Simulation summary

## ScTe (Fm-3m)
r2SCAN+rVV10 results
optical dielectric constant (real part, 633 nm): -0.52
optical dielectric constant (imaginary part, 633 nm): 2.6

## AuFe4Ti (F-43m, No. 216)
DFT (r2SCAN) results
optical dielectric constant (real part, 633 nm): -5.2
optical dielectric constant (imaginary part, 633 nm): 24

## GaAu2Cu5 (I4/mmm, No. 139)
DFT (r2SCAN) results
optical dielectric constant (real part, 633 nm): -14
optical dielectric constant (imaginary part, 633 nm): 5.8

## AuDyGe (P6_3mc, No. 186)
DFT (r2SCAN) results
optical dielectric constant (real part, 633 nm): 24
optical dielectric constant (imaginary part, 633 nm): 35